DFT results

r²SCAN+rVV10 gives the reaction Ti-O + H2 → Ti-H + H-O of one molecule with one Ti-O bond in amorphous SrTiO3 (at one 1.99 Å bond picked as typical, with the attacked Ti bonded to 5 O, and the leaving O to 2 Ti and 2 Sr at angles of 86°, 97° and 101° to the bond, in the product) (remark: a learned potential made the glass; other bonds change too; reducing the cations instead may be far more favourable) a distance from the attacked Ti to the leaving O of 3.72 Å, a distance from the attacked Ti to the molecule's attacking H of 1.84 Å, a distance from the molecule's attacking H to the transferred H of 3.41 Å and a distance from the leaving O to the transferred H of 0.99 Å.